formula & space group & method & calculated onset energy in excess of the band gap E$_{g}$ [eV] & direct absorption edge (α = 10 μm⁻¹) [eV] & linear absorption coefficient (direct transitions, 589 nm) [per μm] & ideal PCE at 0.5 μm absorber thickness (direct transitions only) [%] \\
\hline
rhombohedral As$_{2}$Au$_{3}$CsK$_{2}$ & R$\bar{3}$m, no. 166 & r²SCAN+rVV10 shifted to the HSE06 gap & 0.04 & 2.12 & 9.6 & 30.6 \\